Computed values

DFT-r2SCAN run on GeCu2O4 [C2/c], Zn substituting for Ge, 1 in 4 finished: lattice constant a = 7.839 angstrom, unit-cell parameter b = 7.822 angstrom, c-axis length = 6.321 angstrom, avg. dopant–NN distance (4 neighbors) = 1.955 angstrom, volumetric strain based on volume per atom = 0.234 %
HSE12s run on Ag12Zn3Ga [#123], neutral Zn_Ag (site 1 of 5), calculated in a cell of 32 atoms finished: DOS near EF (about ±0.4 eV) = 0.268 states/eV per atom
DFT-r2SCAN run on CuBC4N4 [#215], Ni_C, substitution level 1/16 finished: total spin magnetic moment of the cell = 2 μ_B, highest spin magnetic moment among all atomic sites = 0.778 μ_B
r2SCAN+SOC run on Ta2W(0 0 1) surface [#139], thickness t = 19.5 Å finished: vacuum work function = 4.00 eV
DFT-PBEsol run on PtV2Se6 [C2/m], sheet, 1 layer finished: DOS near EF (about ±0.2 eV) = 0.387 states/eV per atom, spin polarization P close to the Fermi level = 12.95 %, highest spin magnetic moment among all atomic sites = 0.989 μ_B
HSEsol run on YScGa(1 0 0) surface [#129], thickness t = 8.5 Å finished: DOS near EF (about ±0.2 eV) = 0.788 states/eV per atom
MVS run on WCr4Ga [#216], Sb_Cr, substitution level 1/16 finished: DOS near EF (about ±0.4 eV) = 0.656 states/eV per atom
DFT-r2SCAN run on MgCuIn4 [#140], Ag_Cu, substitution level 1/4 finished: lattice constant a = 6.963 angstrom, c-axis length = 11.17 angstrom, avg. dopant–NN distance (10 neighbors) = 2.941 angstrom, volumetric strain based on volume per atom = 1.703 %
DFT-r2SCAN run on AgBi2SbTe4 [#139] finished: DOS near EF (about ±0.4 eV) = 0.457 states/eV per atom
DFT-PBEsol run on Al2SiO5 [#58], In_Al (6-fold site), substitution level 1/8 finished: energy of substitution = 4.34 eV
DFT-PBEsol run on stannite Cu2CoSnSe4, substitutional vanadium on the Sn site, substitution level 1/4 (remark: doubtful: the moment doesn't fit the electron count, so bands are partly filled on this k-mesh) finished: total spin magnetic moment of the cell = 1.143 μ_B, highest spin magnetic moment among all atomic sites = 1.817 μ_B
MACE-MPA-0 (machine-learned potential) run on Pd3NiS4 [#84] finished: bulk modulus K = 111 GPa
DFT-PBEsol run on SrLa2 [#164] (remark: without LO-TO splitting) finished: ω_max(Γ) = 98 cm⁻¹
DFT-PBEsol run on MgFe2(10-10) surface [#194], thickness t = 12.4 Å finished: magnetic moment per atom = 1.20 μ_B/atom
DFT-HSE06 run on CaPtAl [#129], Na_Ca, substitution level 1/8 (remark: doubtful: it includes the strain energy of another functional's geometry) finished: energy of substitution = 1.13 eV
DFT-PBEsol run on CoAg2Al2(1 1 0) surface [#107], thickness t = 14.6 Å finished: calculated bandgap = 0.00 eV